PBEsol ΔSCF on r²SCAN+rVV10 geometries gives an O atom (bonded to C, and to Hf of the surface; accepting an H bond from O) of intact adsorbed HCHO on amorphous HfO<sub>2</sub> with 6.7 OH groups/nm² (coverage 0.84 per nm²) (remark: its lab check passed, but had no case like this; one small patch, and a learned potential made the glass; at best metastable, as a reacted form is lower; a bond of the surface opens) an O 1s binding energy (referenced to the vacuum level of the adsorbate-free surface, calibrated to one measured line) of 536.17 eV and a binding energy offset of the oxygen 1s photoemission peak from the substrate's own peak of 1.66 eV. HSE06 ΔSCF on r²SCAN+rVV10 geometries predicts that a surface O atom (bonded to H and Si, and to Hf of the adsorbate; donating an H bond to O; 0.1 Å above the adsorbate-free surface's top heavy atom) beside the adsorbed product of the step O-Hf(NEtMe)3* + O → O-HfO(NEtMe)2* + NEtMe (earlier: Hf(NEtMe)4 binds at O-H and loses NEtMe as HNEtMe) on silanol-terminated SiO<sub>2</sub> (α-cristobalite, (101) face) with 4.9 single ≡Si–OH sites per nm² (coverage 0.61 per nm²) (remark: its lab check passed, but had no case like this; the product may have lower forms) has an O 1s binding energy (referenced to the vacuum level of the adsorbate-free surface, calibrated to one measured line) of 538.45 eV and a binding energy offset of the oxygen 1s photoemission peak from the substrate's own peak of 0.50 eV.